Calculated properties

With PW91, we obtain for NiSi2 (space group Fm-3m) a lowest zone-center optical phonon frequency (negative if imaginary) of 291.3 cm-1.

With PET-OMAD-S (machine-learned potential), we obtain for Y5Ni2Bi (space group I4/mcm) (-1.2% biaxial strain in the (001) plane) an elastic strain energy of 0.723 meV per atom and a mean in-plane normal stress in the tension-positive convention of -0.414 GPa.